Simulation summary

- trigonal MgZn₃SSe₃ (#156), neutral vacancy on the Zn sublattice (next to 4 Se), 32-atom cell: AM05+U computed largest Eg near the Fermi energy 1.855 eV, computed E_LUMO − E_HOMO 0.000 eV